HgSe$_{3}$Te$_{2}$Zn$_{4}$ [R3m, No. 160]; PET-MAD-S 1.6 (machine-learned potential); elastic stiffness constant C$_{44}$ 21.70 GPa; Poisson's ratio (Hill) 0.297; isotropic aggregate V$_{P}$ 3.709 km s⁻¹; polycrystalline shear wave velocity 1.993 km s⁻¹; θ$_{D}$ from the mean sound velocity 223.2 K
Ti$_{2}$P (titanium phosphide) [P-62m, No. 189]; GGA-PBEsol; atomic volume 14.3 Å^3/atom
LaAlSe$_{2}$ (lanthanum aluminum selenide) [P2$_{1}$, No. 4], with the lattice vectors of LaGaSe$_{2}$; r2SCAN+D3(BJ); calculated E$_{g}$ (direct) 0.869 eV
ScNi$_{2}$P$_{2}$ (scandium nickel phosphide) [I4/mmm, No. 139]; SCAN (remark: doubtful: it includes the strain energy of another functional's geometry); formation energy per atom -1.00 eV atom⁻¹
TiNbMoCu intermetallic [F-43m, No. 216], (001) in-plane biaxial strain of -0.5%; PET-MAD-S 1.6 (machine-learned potential); lowest optical phonon frequency at Γ (imaginary shown as negative) 166.9 1/cm
Pb$_{5}$S$_{3}$Se$_{2}$ [Immm, No. 71]; HSE; calculated band gap 0.67 eV
MgZn$_{3}$Se$_{4}$ (magnesium zinc selenide) [P-43m, No. 215]; WC; harmonic mean of the directional hole effective masses 0.283 m_0; shear modulus (VRH average) 21.01 GPa; Young's modulus E in the Hill approximation 55.51 GPa; elastic stiffness constant C$_{11}$ 68.58 GPa; elastic stiffness constant C$_{12}$ 43.22 GPa
SrNi$_{2}$Al$_{9}$ intermetallic [P6/mmm, No. 191]; HSE; calculated band gap 0.00 eV
CGeSc$_{2}$ [P6$_{3}$/mmc, No. 194]; GGA-PBEsol (remark: without LO-TO splitting); top zone-centre optical mode 580 1/cm
IrNiCu$_{2}$Al$_{4}$ intermetallic [Pmmm, No. 47]; HSE (remark: doubtful: it includes the strain energy of another functional's geometry); formation energy per atom -0.57 eV atom⁻¹
TiNbFe intermetallic [Imma, No. 74]; HISS (remark: without LO-TO splitting); top zone-centre optical mode 367 1/cm
PbBiVO5 [P-1], -0.5% uniaxial strain along [001]; PET-OMAD-S (machine-learned potential); atomic volume 15.6 Å^3/atom
AlAs$_{4}$BGaIn [Pm, No. 6]; vdW-DF-C09; atomic volume 22.0 Å^3/atom
AlAsGa$_{2}$P$_{2}$ [P-3m1, No. 164]; DFT-LDA; density of states N(E) averaged over approximately E$_{F}$ ± 0.2 eV 0.432 states/eV per atom
Cl$_{5}$ORb$_{2}$W [I4mm, No. 107]; r2SCAN+D3(BJ); formation energy per atom -1.86 eV atom⁻¹
inverse Heusler CoFe$_{2}$Ga; GGA-PBEsol; formation energy per atom -0.17 eV atom⁻¹